Simulation summary

According to DFT-r2SCAN, Co substituting for Al at the Σ7 (321)[-111] symmetric tilt grain boundary in CsCl-type RuAl (one solute atom per 1.00 nm²) (remark: not checked against measurements) has an energy of the solute at its most stable segregation site minus that on a substitutional site in bulk RuAl of -0.22 eV.

According to DFT-r2SCAN, P substituting for Ru at the coincidence interface of RuAl(110) with Ti(0001) (substituting on the most open Ru site, one solute atom per 1.26 nm², matched at 10:18 surface cells, rotated by 5.3°, Ti strained by -2.2% and -4.2%) (remark: not checked against measurements; an idealized interface, with no sites tried inside the Ti) has a solute segregation energy, referenced to a substitutional site in bulk RuAl (negative values favour segregation) of -0.18 eV.

According to DFT-r2SCAN, Ti substituting for Al at the coincidence interface of RuAl(110) with O-terminated α-quartz SiO2(0001) (one solute atom per 1.26 nm², matched at 10:6 surface cells, rotated by 0°, SiO2 strained by 1.1% and -1%) (remark: not checked against measurements; an idealized interface, with no sites tried inside the SiO2; the partner has distorted; may not be fully relaxed; the host has moments that may be an artifact; the interface was relaxed in a higher electronic state) has an energy of the solute at its most stable segregation site minus that on a substitutional site in bulk RuAl of -0.29 eV.

At the DFT-r2SCAN level, Ti substituting for Al at the coincidence interface of RuAl(110) with Ti-terminated TiN(111) (one solute atom per 1.64 nm², matched at 13:21 surface cells, rotated by 11.3°, TiN strained by 1.7% and -1.2%) (remark: not checked against measurements; an idealized interface, with no sites tried inside the TiN) shows an energy of the solute at its most stable segregation site minus that on a substitutional site in bulk RuAl of 0.03 eV.